Calculated properties

- H_i in a-In-Hf-O (In:Hf = 5:1), 155-atom cell, configuration 5: DFT-r2SCAN (remark: a learned potential made the glass; not checked against measurements) E_mean over all O sites − E_min (lowest found), charge state +1 0.70 eV, SD of the energy over all O sites, q = +1 0.37 eV